Calculated properties

Within MS0, the (010) facet of Al1 As1 Ga2 Te3 (space group Cm, #8) (6.1 Å thin film) (remark: doubtful: it includes the strain energy of another functional's geometry) is found to have a surface energy γ of 0.45 J m⁻². Within HSE06, a Ga-on-Al substitution (site 3 of 3) in Al3 In4 P5 Sb2 (space group Cm, #8) (x_Ga = 11.1%) is found to have a computed maximum gap around the Fermi energy of 1.195 eV and a computed energy gap between occupied and unoccupied states of 1.195 eV.